Calculations on Y2ThIr (space group Pnma, no. 62) with r²SCAN yield an energy of formation of -0.59 eV per atom.

Calculations on a (001) slab of CuRhTe4 (space group P21/c, no. 14) with r²SCAN yield a work function of 4.73 eV.

Calculations on ThRh3B (space group Pm-3m, no. 221) with r²SCAN yield a calculated band gap of 0.00 eV.

With r²SCAN, we obtain for CaAcHg2 (space group Fm-3m, no. 225) a net moment of 0.00 μB per atom.

Calculations on the (22-1) surface of Cd2InBi5 (space group Cm) with r²SCAN+rVV10 yield a surface energy of 0.45 J/m².

With r²SCAN, we obtain for a (001) slab of Ca3VN3 (space group Cmcm, no. 63) (atoms: as cut) a semilocal ionisation energy of 3.37 eV and a semilocal electron affinity of 2.31 eV.

With r²SCAN, we obtain for the (110) surface of Pa2Mo (space group I4/mmm) a surface energy of 1.60 J/m².

Calculations on NaBaBO3 (space group C2/m, no. 12) with r²SCAN (on a learned potential's structures, which DFT didn't relax again where its forces were small, with any size correction from that potential's own relaxations) yield a migration barrier for interstitial Cu along the easiest path of 0.52 eV.